Crystal & Symmetry & Case & Theory & Surface energy σ [J m⁻²] \\
\hline
Pb7In16HfO40 & Fmm2 & (101) surface & DFT (r2SCAN) & 0.78 \\
MnSc6Sb2 & P-62m, No. 189 & (11-20)-oriented surface & DFT (r2SCAN) & 1.12 \\
Pd5Ta & Cmmm, No. 65 & (151)-oriented surface & DFT (r2SCAN) & 1.77 \\
Nb5AlC2 & Immm & (001) surface & DFT (r2SCAN) & 1.98 \\